DFT results

According to r2SCAN, ThTc3C in Pm-3m, #221 has a calculated electronic band gap of 0.00 eV.
At the r2SCAN+rVV10 level, Na3NbSe4 in Pmn21 shows a calculated electronic band gap of 2.14 eV.
At the HSE06 level, ordered Cs0.5K0.5VS3 in P1, #1 shows a calculated electronic band gap of 1.65 eV.
According to r2SCAN+rVV10, K2S2 in P-62m, #189 has a calculated electronic band gap of 1.74 eV.
At the DD-r2SCANH with spin-orbit coupling level, Tl2Pb5F12 in I4/mmm, #139 shows a calculated electronic band gap of 4.62 eV.
According to HSE06, Ba3SnS4 in R3m, #160 has a calculated electronic band gap of 2.05 eV.
According to HSE06, NO3Br in P21, #4 has a calculated electronic band gap of 3.89 eV.
At the PBEsol level, Ca3Cu2FeN4 in P-4m2 shows a calculated electronic band gap of 0.00 eV.